Calculated properties

Ti2Sn3 (space group Cmce), (100) facet, terminated by Ti0.25Sn0.25 (out of TiSn) over TiSn2 by DFT-r2SCAN => work function Φ 4.10 eV
Tb5Tl3 (space group I4/mcm), (110) facet, terminated by Tb2Tl2 over 2 Tb by DFT-r2SCAN => work function Φ 3.85 eV
LaMnNiGe2 (space group I-4m2), (103) facet, terminated by Ni over Ge by DFT-r2SCAN => work function Φ 4.04 eV
La3TiBi5 (space group P63/mcm), (10-10) facet, terminated by La over Bi by r²SCAN+rVV10 => work function Φ 3.33 eV
Hf6CoGa2 (space group P-62m), (0001) facet, terminated by Hf3Ga2 over Hf3Co by DFT-r2SCAN => work function Φ 3.38 eV
D03 TaW3, (100) facet, terminated by 2 W over TaW by DFT-r2SCAN => work function Φ 4.10 eV
SmCu2Sn2 (space group P4/nmm), (102) surface, ending in Cu over Sm by DFT-r2SCAN => work function Φ 4.07 eV
L10 FePt (space group P4/mmm), (001) surface, ending in Pt over Fe by DFT-r2SCAN => work function Φ 5.11 eV
Pt5SnSi (space group P4/mmm), (001) facet, terminated by 2 Pt over Si by DFT-r2SCAN => work function Φ 5.45 eV
ScZrTi2As2 (space group I4mm), (103) facet, terminated by half a plane of As over Zr by DFT-r2SCAN => work function Φ 3.80 eV
Fe5Ge (space group P-3m1), (10-11) facet, terminated by half a plane of Fe over Fe2Ge by DFT-r2SCAN => work function Φ 3.83 eV
ordered Ba0.75Sr0.05Ca0.2 (space group P4/mmm), (001) facet, terminated by half a plane of BaSr over 2 Ba by DFT-r2SCAN => work function Φ 2.45 eV
TiW (space group Pmmn), (011) facet, terminated by TiW over 2 W by DFT-r2SCAN => work function Φ 3.86 eV
L12 Fe3Al, (110) facet, terminated by half a plane of Fe over FeAl by DFT-r2SCAN => work function Φ 4.17 eV
Ti2NbSi6 (space group C222), (110) facet, terminated by half a plane of Ti over 2 Si by DFT-r2SCAN => work function Φ 3.85 eV
ThIrAl (space group P-62m), (0001) facet, terminated by Ir2Al3 over Th3Ir by DFT-r2SCAN => work function Φ 4.44 eV
CoNi4 (space group R-3m), (01-12) facet, terminated by Ni over Ni and Co by DFT-r2SCAN => work function Φ 4.73 eV
Ti5Al2C3 MAX phase, (10-11) facet, terminated by Ti over Ti and C by DFT-r2SCAN => work function Φ 3.76 eV
FeSi-type RhSn, (111) facet, terminated by Sn over Rh by DFT-r2SCAN => work function Φ 4.46 eV
Sc2In (space group P63/mmc), (0001) facet, terminated by half a plane of Sc over ScIn by DFT-r2SCAN => work function Φ 3.04 eV
Zr5Ge3 (space group P63/mcm), (10-11) facet, terminated by 2 Zr over Ge by DFT-r2SCAN => work function Φ 3.33 eV
Rh6GaAl5 (space group Cmmm), (010) facet, terminated by Rh2GaAl over Rh2Al2 by DFT-r2SCAN => work function Φ 4.91 eV
MnCo4Ge6 (space group I-42m), (001) facet, terminated by 2 Ge over 2 Co by DFT-r2SCAN => work function Φ 5.08 eV
UFe2Si2 (space group I4/mmm), (101) facet, terminated by Fe over Si by DFT-r2SCAN => work function Φ 4.50 eV
Y5Zr3N8 (space group R-3m), (10-11) facet, terminated by half a plane of Y2Zr2 over 4 N by DFT-r2SCAN => work function Φ 3.59 eV
Mg2CoRh5B2 (space group P4/mbm), (100) facet, terminated by B over Rh by DFT-r2SCAN => work function Φ 5.12 eV
ordered InSb0.75As0.25 (space group P-43m), (111) facet, terminated by In over Sb3As by r²SCAN+rVV10 => work function Φ 4.71 eV
DyZn2 (space group Imma), (101) facet, terminated by Dy over Dy by DFT-r2SCAN => work function Φ 2.89 eV
TiTa3N4 (space group Pm-3m), (111) facet, terminated by 4 N over TiTa3 by DFT-r2SCAN => work function Φ 5.44 eV
GaCrSnO6 (space group P42nm), (101) surface, ending in O over GaO by DFT-r2SCAN => work function Φ 7.63 eV
Nb2AlC MAX phase, (0001) facet, terminated by Nb over C by DFT-r2SCAN => work function Φ 4.73 eV
IrIn3 (space group Pnma), (011) facet, terminated by In over In and Ir by DFT-r2SCAN => work function Φ 4.19 eV